First-principles data

* PdAuSnSb in P3m1: DFT-PBEsol elastic stiffness constant C13 74.79 GPa, elastic stiffness constant C33 188.1 GPa, elastic stiffness constant C44 33.65 GPa, directionally averaged bare plasma frequency 6.468 eV, ab-plane unscreened plasma frequency 6.894 eV, Drude plasma energy ħω_p along the c axis 5.518 eV